SiO2-covered Si(001) strained by 1.5% in biaxial compression, Si atom (bonded to 4 Si at 2.34 to 2.58 Å; 2.1 Å from the defect's centre; 6.3 Å into the Si from the interface) at a Si vacancy (charge -1; spin moment 1 μB; 7.7 Å into the Si from the interface) in a stack by r²SCAN ΔSCF on HSE06 geometries (remark: atoms' shifts narrowly missed their lab check; one small model of the interface; the mean of any spin-split line; the frozen core made Si's shifts 12% too large in test molecules; not converged with the cell's size) => change in the same atom's Si 2p binding energy on introducing the defect -0.70 eV
Si3N4/Al0.25Ga0.75N (polar faces), Si atom (bonded to 3 N at 1.71 to 1.77 Å and 1 Se at 2.29 Å; bonded to the added Se; 2.1 Å into the amorphous Si3N4 from the interface at the metal face (0001) of Al0.25Ga0.75N) at an N dangling bond (backed by two Si and one Al) with Se in place of the N (charge +1; spin moment 1 μB; 1.4 Å into the amorphous Si3N4 from the interface at the metal face (0001) of Al0.25Ga0.75N) in a stack by HSE06 ΔSCF (remark: atoms' shifts narrowly missed their lab check; one small model of the interface; the mean of any spin-split line; its carriers may lie in a trap of the stack's own; the frozen core made Si's shifts 12% too large in test molecules) => change in the same atom's Si 2p binding energy on introducing the defect 0.01 eV
4H-silicon carbide (P6_3mc, #186), Sc atom occupying a Si lattice site adjacent to a F atom occupying a C lattice site, 4H polytype, charge 0, on the C site with 4 Si at 1.89 Å and the Si site with 4 C at 1.89 to 1.90 Å, atom: Si with 1 F at 1.64 Å and 3 C at 1.83 to 1.84 Å, 1.6 Å from the defect by r²SCAN ΔSCF (remark: such values missed their lab check; the frozen core may make Si's shifts 10 to 20% too large) => Si 2p core-level shift relative to the same site in the perfect crystal 0.96 eV, Si 2p BE shift referenced to the mean over Si sites in the pristine host 0.94 eV, initial-state term of ΔE_B(Si 2p) (defective minus perfect crystal, same site) 0.79 eV, final-state term of the Si 2p CLS (referenced to the equivalent site in the defect-free bulk) 0.17 eV
zinc-blende AlAs (F-43m), Be on Al's site next to Si on Al's site, charge 0, atom: Si with 4 As at 2.38 to 2.41 Å, part of the defect by HSE06 ΔSCF on r²SCAN geometries (remark: such values missed their lab check; one k-point can split like atoms by about 0.3 eV; the frozen core may make Si's shifts 10 to 20% too large) => Si 2p core-level shift with respect to Si_Al in the +1 charge state -0.37 eV
Si4O5N2 on Si(001), Si atom (bonded to 1 H at 1.50 Å, 1 O at 1.64 Å and 2 Si at 2.36 to 2.39 Å; 3.1 Å from the defect's centre; 1.0 Å into the Si from the interface) at a regular Si-Si bond with added 2 H (charge 0; 1.0 Å into the Si from the interface) in a stack by r²SCAN ΔSCF on HSE06 geometries (remark: atoms' shifts narrowly missed their lab check; one small model of the interface; a bond of the stack has broken; the frozen core made Si's shifts 12% too large in test molecules) => ΔBE(Si 2p) vs. the interior mean of defect-free Si 1.17 eV
SiO2/strained-Si0.5Ge0.5(001) (in-plane lattice constant of Si), Si atom (bonded to 4 O at 1.53 to 1.69 Å; 1.5 Å from the defect's centre; 4.0 Å into the amorphous SiO2 from the interface) at an O dangling bond (backed by one Si) (charge -1; 5.5 Å into the amorphous SiO2 from the interface) in a stack by HSE06 ΔSCF (remark: atoms' shifts narrowly missed their lab check; one small model of the interface; the alloy is an ordered stand-in; the frozen core made Si's shifts 12% too large in test molecules) => change in the same atom's Si 2p binding energy on introducing the defect -2.72 eV
amorphous HfO2 on an amorphous SiO2 substrate, Si atom (bonded to 1 H at 1.46 Å and 3 O at 1.60 to 1.64 Å; bonded to the added H; 1.0 Å into the amorphous SiO2 from the interface) at interstitial H (charge -1; 2.3 Å into the amorphous SiO2 from the interface) in a stack by r²SCAN ΔSCF on HSE06 geometries (remark: atoms' shifts narrowly missed their lab check; one small model of the interface; the frozen core made Si's shifts 12% too large in test molecules) => Si 2p binding energy shift relative to the average inside the defect-free amorphous SiO2 -1.79 eV
TiN(001)–amorphous SiO2–TiN(001) junction with O added at an areal density of 1.7 nm⁻², Si atom (bonded to 2 O at 1.63 to 1.70 Å and 2 N at 1.64 to 1.76 Å; bonded to the added N; 2.1 Å into the amorphous SiO2 from the electrode's outer plane) at N on O's site (1.9 Å into the amorphous SiO2 from the electrode's outer plane) in a stack by LAK ΔSCF on r²SCAN geometries (remark: atoms' shifts narrowly missed their lab check; one small model of the interface; the frozen core made Si's shifts 12% too large in test molecules) => change in the same atom's Si 2p binding energy on introducing the defect -1.05 eV
SiO2/4H-SiC (polar faces), Si atom (bonded to 3 C at 1.86 to 1.88 Å and 1 Si at 2.18 Å; bonded to the added Si; 1.4 Å into the 4H-SiC from the interface at the C face (000-1) of 4H-SiC) at Si on C's site (charge 0; 0.4 Å into the 4H-SiC from the interface at the C face (000-1) of 4H-SiC) in a stack by HSE06 ΔSCF (remark: atoms' shifts narrowly missed their lab check; one small model of the interface; the frozen core made Si's shifts 12% too large in test molecules) => change in the same atom's Si 2p binding energy on introducing the defect -0.67 eV
Si(001) with an overlayer of Si3N4, Si atom (bonded to 4 Si at 2.30 to 2.48 Å; 3.5 Å from the defect's centre; 2.6 Å into the Si from the interface) at an N dangling bond (backed by two Si) with added H (charge +2; 0.1 Å into the amorphous Si3N4 from the interface) in a stack by PBEsol ΔSCF on HSE06 geometries (remark: atoms' shifts narrowly missed their lab check; one small model of the interface; includes a wider rearrangement of the stack; the frozen core made Si's shifts 12% too large in test molecules) => ΔBE(Si 2p) vs. the interior mean of defect-free Si 0.43 eV, initial-state contribution to the Si 2p core-level shift relative to the mean line position inside the defect-free Si 0.61 eV, final-state contribution to the Si 2p core-level shift relative to the mean line inside defect-free Si -0.18 eV
B4 zinc oxide, Si atom occupying a Zn lattice site adjacent to an Ag atom occupying a Zn lattice site, charge +1, atom: Si with 4 O at 1.63 to 1.67 Å, part of the defect by r²SCAN ΔSCF (remark: such values missed their lab check; the frozen core may make Si's shifts 10 to 20% too large) => Si 2p core-level shift with respect to Si_Zn in the +2 charge state -0.49 eV, initial-state Si 2p binding-energy shift with respect to the Si_Zn defect with charge +2 -0.49 eV, Si 2p XPS shift due to final-state effects (referenced to silicon substituting for zinc in the +2 charge state) 0.00 eV
β-gallium oxide (C2/m, #12), Si atom occupying a Ga lattice site adjacent to a Ca atom occupying a Ga lattice site, charge 0, on the Ga site with 6 O at 1.94 to 2.07 Å and the Ga site with 4 O at 1.84 to 1.87 Å, atom: Si with 4 O at 1.61 to 1.66 Å, part of the defect by r²SCAN ΔSCF (remark: such values missed their lab check; the frozen core may make Si's shifts 10 to 20% too large) => Si 2p core-level shift with respect to Si_Ga in the +1 charge state -0.43 eV, initial-state Si 2p binding-energy shift with respect to the Si_Ga defect with charge +1 -0.45 eV, Si 2p XPS shift due to final-state effects (referenced to silicon substituting for gallium in the +1 charge state) 0.02 eV